Computed values

ZrO2 with the monoclinic P21/c structure and 25% cationic substitution by Sn, stress-free, one quasi-random Zr24Sn8O64 cell
functional: DFT-LDA
remark: not checked against measurements
calculated band-gap energy (counting any defect levels): 3.20 eV

Br atom loss from gaseous SiOClBr to form SiOCl
functional: ωB97M-V//ωB97X-D3(BJ)
remark: not checked against measurements
BDE(0 K): 3.55 eV

beta-Si3N4 in P63/m, Sc on the Si site (ScSi)
functional: HSE06 hybrid DFT
remark: not checked against measurements
emission linewidth at 300 K for electron capture by the 0 charge state: 0.66 eV

diamond cubic Si in Fd-3m, Cr at a substitutional site (CrSi), charge 0, spin 1, about Td symmetry, nucleus: Si with 4 Si at 2.35 to 2.36 Å, 3.87 Å from the atom with the most spin, mean of 12 alike
functional: r²SCAN on HSE06 geometries
remark: may be spin-contaminated
Voronoi spin population of the atom: -0.005 electrons